DFT results

With M05-2X, we obtain for Cl₆PdSr (#166) (remark: doubtful: the run may have ended in a false, metastable or unconverged electronic or spin state) a theoretical band gap of 4.27 eV.
With r2SCAN, we obtain for Sc2CoGaGe (C2/m) a theoretical band gap of 0.00 eV.
Calculations on CdGeK₂Se₄ (#82) with TPSSh yield a theoretical band gap of 2.45 eV.
Calculations on In₂O₇Si₂ (#11) (+0.75% uniaxial strain along [100]) with HSE06 yield a theoretical band gap of 4.15 eV.
With r2SCAN, we obtain for VNi7 (Fm-3m) (remark: doubtful) a theoretical band gap of 0.00 eV.
Experimentally, unstrained Se2Sn (CdI2 type, P-3m1) has a band gap of 0.97 eV (single crystal, 300 K, indirect, forbidden transitions, optical absorption edge). With vdW-DF2, we obtain for Se₂Sn (#166) (on the lattice of PtSe2) a theoretical band gap of 0.00 eV.
With BEEF-vdW, we obtain for Co₂ILiO₆ (#146) a theoretical band gap of 0.32 eV.
In the lab, Pd2Si2U (I4/mmm) shows a band gap of 0 eV (ThCr2Si2 type, a metal, no gap). With HISS, we obtain for Pd₂Si₂U (#139) a theoretical band gap of 0.00 eV.
Calculations on Ca3Bi2 (R-3c) with PBEsol yield a theoretical band gap of 0.77 eV.
Calculations on LiGaCl3Br (P1) with HSE06 yield a theoretical band gap of 5.74 eV.
With PBEsol, we obtain for Au₃CoIn₃Pd₂ (#189) (at 5 GPa) a theoretical band gap of 0.00 eV.
With r2SCAN, we obtain for ordered In₀.₂₅Al₀.₇₅As (#47) a theoretical band gap of 0.00 eV.
With r2SCAN, we obtain for Ga₂SZr₄ (#12) a theoretical band gap of 0.00 eV.
With LDA, we obtain for S₂Se₄Ta₂W (#156) a theoretical band gap of 0.00 eV.
With PBEsol+DMFT, we obtain for Co4NiVS8 (R3m) (+3% biaxial strain in the (0001) plane, other dimensions held) a theoretical band gap of 0.00 eV.
With MS1, we obtain for Ga₃Ni₂Ti₃ (#189) a theoretical band gap of 0.00 eV.